Computed values

As2 Ga3 P1 (11-20) (#156), film thickness 7.9 Å
functional: DFT (LDA)
surface energy: 0.86 J/m2

Al1 Mo1 Ti2 (110) (#225), film thickness 4.4 Å
functional: MACE-MPA-0 (machine-learned potential)
surface energy: 1.85 J/m2

chalcopyrite InGaP2 (110), film thickness 4.0 Å
functional: vdW-DF2
remark: doubtful: it includes the strain energy of another functional's geometry
surface energy: 0.53 J/m2

Fe2 Mo1 Ti1 (110) (#123), film thickness 8.3 Å
functional: PET-OMat-S (machine-learned potential)
surface energy: 2.35 J/m2

V2MnFe (P4/mmm), (110) surface, 8.0 Å film
functional: DFT (r2SCAN)
remark: doubtful
surface energy: 3.98 J/m2

TlAlPAs (P3m1), (11-20) surface, 12.3 Å film
functional: WC
remark: doubtful: it includes the strain energy of another functional's geometry
surface energy: 0.38 J/m2

hcp Pt (11-20) (#194), film thickness 6.9 Å
functional: PET-OMat-S (machine-learned potential)
surface energy: 1.66 J/m2
experiment: Pt (Fm-3m): mean surface energy = 2.28 J/m² (at the melting point)

fcc Sn (111), film thickness 8.4 Å
functional: PET-OMat-S (machine-learned potential)
surface energy: 0.24 J/m2
experiment: Sn (I41/amd): mean surface energy = 0.685 J/m² (in Sn vapour, wire stretching)

ThAg2 (P6/mmm), (11-20) surface, 12.0 Å film
functional: DFT (r2SCAN)
surface energy: 1.38 J/m2

B3 MgTe (110), film thickness 11.5 Å
functional: SevenNet-l3i5+D3(BJ) (machine-learned potential)
surface energy: 0.45 J/m2

Al2 Ga1 P3 (010) (#9), film thickness 17.5 Å
functional: SevenNet-l3i5+D3(BJ) (machine-learned potential)
surface energy: 1.08 J/m2

Al2 Ga1 N3 (11-20) (#164), film thickness 5.8 Å
functional: PET-OMAD-S (machine-learned potential)
surface energy: 2.59 J/m2

α-CuInSe2 (110), film thickness 8.2 Å
functional: DFT (LDA)
remark: doubtful: it includes the strain energy of another functional's geometry
surface energy: 0.51 J/m2

Co2 Fe1 Mn1 (110) (#99), film thickness 3.4 Å
functional: SevenNet-0 (machine-learned potential)
surface energy: 1.80 J/m2

CoFe (Imma), (001) surface, 16.1 Å film
functional: DFT-PBE
surface energy: 2.25 J/m2

Au1 Zr2 (100) (#139), film thickness 6.6 Å
functional: DFT (r2SCAN)
surface energy: 1.81 J/m2

Mg2 O3 Zn1 (010) (#71), film thickness 8.5 Å
functional: DFT-PBE
surface energy: 0.78 J/m2

wurtzite InSb (11-20) (#186), film thickness 4.7 Å
functional: DFT-PBE
surface energy: 0.28 J/m2

Cd3ZnS2Se2 (R3m), (11-20) surface, 10.3 Å film
functional: Stillinger-Weber (force field)
surface energy: 0.84 J/m2

Al4 F3 N3 (100) (#5), film thickness 12.3 Å
functional: DFT-PBE
surface energy: 1.68 J/m2

O2 Zr1 (101) (#137), film thickness 11.8 Å
functional: rigid-ion Morse (force field)
remark: doubtful
surface energy: 1.58 J/m2
experiment: O2 Zr1 (tetragonal, P42/nmc): mean surface energy = 0.9 J/m² (powder, nanostructure, surface enthalpy, nanocrystalline, area from XRD crystallite size, oxide melt solution calorimetry)

rutile MoO2 (100), film thickness 11.7 Å
functional: DFT-PBE
remark: doubtful
surface energy: 1.18 J/m2

Ca1 S3 Zr1 (010) (#62), film thickness 5.5 Å
functional: PET-OMat-S+D3(BJ) (machine-learned potential)
surface energy: 1.13 J/m2

In2 Pd1 (010) (#139), film thickness 7.3 Å
functional: optB88-vdW
surface energy: 0.73 J/m2

NiFe (P-6m2), (11-20) surface, 7.4 Å film
functional: DFT-PBE
remark: doubtful: it includes the strain energy of another functional's geometry
surface energy: 2.55 J/m2

L12 Cu3Au (111), film thickness 6.4 Å
functional: PET-OMAD-S (machine-learned potential)
surface energy: 1.39 J/m2

brizziite (NaSbO3), (11-20) surface plane, film thickness 10.7 Å
functional: DFT-PBEsol
surface energy: 1.06 J/m2

Cu (001) (#225), film thickness 10.9 Å
functional: PBEsol+D3(BJ)
remark: doubtful: it includes the strain energy of another functional's geometry
surface energy: 2.96 J/m2
experiment: Cu (Fm-3m): mean surface energy = 1.72 J/m² (at melting point)

Te-I (0001), film thickness 4.0 Å
functional: PET-OMat-S (machine-learned potential)
surface energy: 0.31 J/m2

Ag1 Na1 O1 (110) (#216), film thickness 4.0 Å
functional: DFT (r2SCAN)
remark: doubtful: it includes the strain energy of another functional's geometry
surface energy: 0.50 J/m2

hcp Pd (P63/mmc), (10-10) surface, 11.8 Å film
functional: PET-OMat-S (machine-learned potential)
surface energy: 1.28 J/m2
experiment: Pd (fcc, Fm-3m): mean surface energy = 2.1 J/m²

Be2 Ca1 Ge2 (100) (#129), film thickness 10.1 Å
functional: DFT (LDA)
remark: doubtful: it includes the strain energy of another functional's geometry
surface energy: 1.18 J/m2